Calculated properties

NaAlSi (P4/nmm), neutral sodium-on-aluminum antisite (Na_Al), relative to the pure elements, supercell of 24 atoms | LDA (remark: doubtful: it includes the strain energy of another functional's geometry) | defect formation energy: 1.34 eV
NaSrPbLaTi₄O₁₂ (P4̄2m) | r2SCAN+rVV10 | atomic volume: 11.7 Å³ per atom
Pt₃NiS₄(110) surface (Pmmm), slab thickness = 6.0 Å | PBE | E_vac − EF: 5.49 eV
NbWS4 (Pm), sheet, 2 layers | PBE+D3(BJ) | density of states within about 0.2 eV of the Fermi energy: 0.368 states/eV per atom
Co3Si2 (P-6m2), (11-20) surface, 7.5 Å film | r2SCAN+rVV10 (remark: doubtful) | E_vac − EF: 5.08 eV
Pt₃In₅Ga (I4̄m2) | PET-OMat-S (machine-learned potential) | elastic stiffness coefficient c44: 22.67 GPa
CuAl2SiN4 (P-6m2), neutral Al-on-Cu antisite, 32-atom cell | PBEsol | density of states within about 0.4 eV of the Fermi energy: 0.113 states/eV per atom
Al₂PAs(112̄0) surface (P3m1), slab thickness = 9.9 Å | HSEsol | computed E_gap: 2.32 eV
CdGeI₄ (Pm), two-dimensional crystal, layer count 3 | HSE06@PBE | computed minimum direct band gap: 3.075 eV
Pd, (110) film, about 8 Å thick, with Ag for the outermost Pd | optB88-vdW | E_vac − EF: 4.72 eV
zinc metasilicate(100) surface (C2/m), slab thickness = 5.0 Å | revPBE (remark: doubtful: it includes the strain energy of another functional's geometry) | surface energy γ: 1.19 J/m^2
SnGe (P6̄m2) | PBEsol | density of states within about 0.2 eV of the Fermi energy: 0.058 states/eV per atom